Compound; Space group; System; Theory; Remark; Result
O-site vacancy in a low-density amorphous InGaZnO4 model (5.24 g/cm³); -; 168-atom supercell, sample 6, EF at the CBM, referenced to ½O2; hybrid DFT (HSE06); "a learned potential made the glass; not checked against measurements; corrected for the glass's own relaxation"; formation energy at the most stable site in charge state +2 2.71 eV
bare Ru(0001) slab; -; "C atom (in C14H16Ru; bonded to H, 2 C and Ru, and to Ru of the surface) of reacted Ru(EtCp)2 (split into C14H16Ru (on Ru) and 2 × H (on Ru)), θ = 0.99 nm⁻²"; r2SCAN+rVV10; other products may be lower; "length of the C–H bond 1.12 Å; smallest bond length d(C–C) 1.43 Å; maximum bond distance r_max(C–C) 1.45 Å; length of the C–Ru bond 2.20 Å; length of the C-Ru bond to the substrate 2.46 Å; height h above the top non-H atom of the adsorbate-free slab 2.4 Å"
7 at.% F-doped silica glass (SiOF) modeled as Si36F8O68; -; reaction Si-F + NH3 → Si-NH2 + HF of one molecule with one Si-F bond, evaluated at one typical 1.58 Å bond, with the attacked Si centre forming one Si–F bond (1.58 Å) and three Si–O bonds (1.61, 1.61, 1.61 Å), and the displaced F linked to 1 Si; transition-state theory on r2SCAN+rVV10; "not checked against measurements; the glass is a bond-switching model; may be several orders of magnitude too high; no tunnelling or back reaction"; "log10 of the rate constant in s⁻¹ from the pre-reaction complex at 25 °C -8.2; log10 of the reaction rate per bond in s⁻¹ at 25 °C, in equilibrium with the gas at 1 bar -8.5"
Mo; Im-3m; step along [0-11] (that of faces tilted towards (100)) on the (211) surface, unreconstructed, one layer high; RPBE on rescaled PBEsol geometries; "the same calculation in r2SCAN+rVV10 missed its lab check; depends on the convention for the terraces' area, here their perpendicular projection"; isolated-ledge energy per unit length extrapolated from vicinal surfaces with 4.5–15.4 Å wide terraces 94.4 meV/Å
a-In–Ga–Zn–O with cation ratio In:Ga:Zn = 3:1:2; -; "In atom (with a share of the trapped electrons; neighbours O at 2.11, 2.22, 2.23 and 2.41 Å; nearest metal In at 2.84 Å; 5.45 Å from the defect) at interstitial H (charge -1; as a hydroxyl; nearest metals Ga at 2.4 Å, In at 2.6 Å, Zn at 2.7 Å, In at 2.7 Å and In at 2.9 Å)"; DFT (r2SCAN); "such values missed their lab check, which had only other elements; a learned potential made the glass; metals trap two of the electrons, and in HSE06 such forms are almost never as stable as charge +1; includes a lasting rearrangement of the glass"; "C_Q(¹¹⁵In) -328 MHz; EFG asymmetry parameter η 0.31"
gaseous InCl2(NCMe); -; name: (acetonitrile)dichloroindium; ωB97M-V//ωB97X-D3(BJ); not checked against measurements; adiabatic ionization potential 6.63 eV
polar orthorhombic (Pca21) ZrO2; -; (001) film at +1% biaxial strain; r2SCAN+rVV10; not checked against measurements; "a-axis length 5.323 Å; b lattice parameter 5.111 Å; unit-cell dimension along the c axis 5.052 Å"
reaction Al(dmap)Cl2* → AlCl2* + dmap* on Al/Ni-terminated NiAl(110); -; dmap: 1-dimethylamino-2-propoxide; RPBE//rev-vdW-DF2; "an adsorbate has partly split; DFT didn't follow the whole path"; activation barrier relative to the adsorbed reactant 1.16 eV